First-principles data

crystal & space group & system & functional & remark & result \\
\hline
PtTiSe2Te2 & Pm & - & DFT (LDA) & - & mean density of states in a window of roughly ±0.2 eV centred on EF 0.253 states/eV per atom \\
NiHI & P63/mmc & (11-20) slab, d_slab = 11.1 Å & DFT (PBE) & - & mean density of states in a window of roughly ±0.2 eV centred on EF 0.649 states/eV per atom \\
TiZrSe3Te & Pm & isolated sheet, 3 monolayers & r²SCAN+D3(BJ) & doubtful: differences from other cells or methods may come from unequal k-meshes, smearings or other settings & mean density of states in a window of roughly ±0.2 eV centred on EF 0.162 states/eV per atom \\
Pt2NiTe3 & C2/m & (100) surface, 8.3 Å film & DFT (PBE) & - & mean density of states in a window of roughly ±0.2 eV centred on EF 0.544 states/eV per atom \\
NbTi & I41/amd & - & DFT (PBEsol) & - & mean density of states in a window of roughly ±0.2 eV centred on EF 1.677 states/eV per atom \\
C49 ZrSi2 & - & (001) slab, d_slab = 3.7 Å & DFT (PBEsol) & doubtful & mean density of states in a window of roughly ±0.2 eV centred on EF 0.588 states/eV per atom \\
ordered WGe0.5Si0.5 & P-6m2 & (11-20) slab, d_slab = 6.3 Å & DFT (r2SCAN) & - & mean density of states in a window of roughly ±0.2 eV centred on EF 0.344 states/eV per atom \\
hexagonal TaSi2 & - & (0001) slab, d_slab = 6.6 Å & DFT (PBEsol) & - & mean density of states in a window of roughly ±0.2 eV centred on EF 0.825 states/eV per atom \\
In2Zn & I4/mcm & - & DFT (LDA) & - & mean density of states in a window of roughly ±0.2 eV centred on EF 0.400 states/eV per atom \\
SnTiSe4 & C2/m & isolated sheet, number of layers: 1 & DFT (LDA) & - & mean density of states in a window of roughly ±0.2 eV centred on EF 0.220 states/eV per atom \\
AuBe & P213 & - & DFT (PBEsol) & - & mean density of states in a window of roughly ±0.2 eV centred on EF 0.254 states/eV per atom \\
NiPtV & Imm2 & (110) slab, d_slab = 10.8 Å & DFT (PBE) & - & mean density of states in a window of roughly ±0.2 eV centred on EF 0.990 states/eV per atom \\
CsCl-type AlRu & - & (110) slab, d_slab = 12.6 Å & DFT (PBEsol) & - & mean density of states in a window of roughly ±0.2 eV centred on EF 0.920 states/eV per atom \\
Nb2Ta2CN3 & C2/m & (010) slab, d_slab = 4.5 Å & DFT (PBEsol) & - & mean density of states in a window of roughly ±0.2 eV centred on EF 0.666 states/eV per atom \\
TaHfC2 & R-3m & - & DFT (r2SCAN) & - & mean density of states in a window of roughly ±0.2 eV centred on EF 0.261 states/eV per atom; ⟨vF⟩ 7.939 10⁵ m/s \\
Pt & - & (110) slab, d_slab = 8.4 Å & DFT (PBEsol) & - & mean density of states in a window of roughly ±0.2 eV centred on EF 2.062 states/eV per atom \\